compound  space group  functional  largest sphere-integrated Cr moment magnitude [μB]
monoclinic CrCaO2Br  C2/m  HSE  2.36